First-principles data

Task: estimate the WC result for trigonal TaWS2Se2 [P3m1] (+3% biaxial strain in the (0001) plane, other dimensions held).
Answer: electronic density of states near the Fermi level (within about 0.2 eV) 0.434 states/eV per atom

Q: What does DFT-PBE give for L12 Pt3Zn?
A: The electronic density of states near the Fermi level (within about 0.2 eV) is 0.975 states/eV per atom, the average v_F is 3.817 10⁵ m/s, the direction-averaged Drude plasma frequency is 6.267 eV and the ρ × λ (directional average) is 6.850 10⁻¹⁶ Ω m².

Q: What does PBE+D3(BJ) give for trigonal TaMoSSe3 [P3m1] (+0.5% biaxial strain in the (0001) plane)?
A: The electronic density of states near the Fermi level (within about 0.2 eV) is 0.442 states/eV per atom, the strain energy E_s is 0.615 meV/atom and the average in-plane normal stress (+ tensile, − compressive) is 1.122 GPa.

Task: estimate the TPSS result for CsCl-type ScAg.
Answer: electronic density of states near the Fermi level (within about 0.2 eV) 0.831 states/eV per atom and average v_F 4.475 10⁵ m/s

Task: estimate the DFT-PBEsol result for hexagonal TiCo [P-6m2].
Answer: electronic density of states near the Fermi level (within about 0.2 eV) 1.361 states/eV per atom and average v_F 2.210 10⁵ m/s

Q: What does DFT (LDA) give for monoclinic Pt3Se2Te4 [Cm]?
A: The electronic density of states near the Fermi level (within about 0.2 eV) is 0.357 states/eV per atom.

Task: estimate the DFT (r2SCAN) result for tetragonal ordered In0.75Ga0.25P [I-42m].
Answer: electronic density of states near the Fermi level (within about 0.2 eV) 0.276 states/eV per atom

Q: What does PBE+D2 give for rhombohedral VNbCN [R3m]?
A: The electronic density of states near the Fermi level (within about 0.2 eV) is 0.435 states/eV per atom and the average v_F is 4.500 10⁵ m/s.

Q: What does DFT (LDA) give for hexagonal Li6CuAl [P-6m2]?
A: The electronic density of states near the Fermi level (within about 0.2 eV) is 0.375 states/eV per atom.

Q: What does MS2 give for tetragonal ZrTa2N3 [I4/mmm]?
A: The electronic density of states near the Fermi level (within about 0.2 eV) is 0.391 states/eV per atom.

Task: estimate the PBE+SOC result for HfTiC2 [Pmmn].
Answer: electronic density of states near the Fermi level (within about 0.2 eV) 0.144 states/eV per atom

Task: estimate the revTPSS result for monoclinic HfTaNb2N4 [P2/m].
Answer: electronic density of states near the Fermi level (within about 0.2 eV) 0.393 states/eV per atom

Task: estimate the DFT-PBEsol result for cubic GdLaPt4 [F-43m] (remark: doubtful).
Answer: electronic density of states near the Fermi level (within about 0.2 eV) 0.390 states/eV per atom and spin polarization near the Fermi level -13.42 %

Task: estimate the vdW-DF-C09 result for antifluorite Mg2Sn [Fm-3m].
Answer: electronic density of states near the Fermi level (within about 0.2 eV) 0.068 states/eV per atom

Task: estimate the DFT-PBE result for tetragonal Sr2Fe2O5 [P4/mmm] (spins ferromagnetic).
Answer: electronic density of states near the Fermi level (within about 0.2 eV) 0.321 states/eV per atom, spin polarization near the Fermi level -74.90 % and maximum spin magnetic moment on a single atom 3.287 Bohr magnetons
Experiment gives Sr2Fe2O5 (Pnma) an ordered moment of 4.5 μB (for Fe, 77 K).

Task: estimate the DFT (LDA) result for monoclinic ordered W0.25Mo0.75N [P2/m].
Answer: electronic density of states near the Fermi level (within about 0.2 eV) 0.459 states/eV per atom

Task: estimate the DFT-PBE result for a sheet of MoTaSe4.
Answer: electronic density of states near the Fermi level (within about 0.2 eV) 0.478 states/eV per atom

Q: What does WC give for orthorhombic IrAgCuIn [Pmmm] (-0.75% biaxial strain in the (001) plane)?
A: The electronic density of states near the Fermi level (within about 0.2 eV) is 0.267 states/eV per atom and the average v_F is 6.802 10⁵ m/s.

Task: estimate the MS2 result for monoclinic ordered NiSi0.25Ge0.75 [Pm].
Answer: electronic density of states near the Fermi level (within about 0.2 eV) 0.281 states/eV per atom

Task: estimate the DFT-PBEsol result for monoclinic ordered Ta0.6Nb0.4N [Cm].
Answer: electronic density of states near the Fermi level (within about 0.2 eV) 0.061 states/eV per atom

Task: estimate the r²SCAN+rVV10 result for MoReSTe3 [P3m1] (at 2 GPa).
Answer: electronic density of states near the Fermi level (within about 0.2 eV) 0.537 states/eV per atom

Task: estimate the optB88-vdW result for Fe6PtNi [P4/mmm] (+1% biaxial strain in the (001) plane).
Answer: electronic density of states near the Fermi level (within about 0.2 eV) 0.980 states/eV per atom, spin polarization near the Fermi level -62.43 % and maximum spin magnetic moment on a single atom 2.673 Bohr magnetons

Task: estimate the DFT-PBE result for alpha-Cr.
Answer: electronic density of states near the Fermi level (within about 0.2 eV) 0.715 states/eV per atom and average v_F 5.158 10⁵ m/s

Task: estimate the DFT-PBE result for hexagonal Sc3NTe3 [P-62m].
Answer: electronic density of states near the Fermi level (within about 0.2 eV) 0.076 states/eV per atom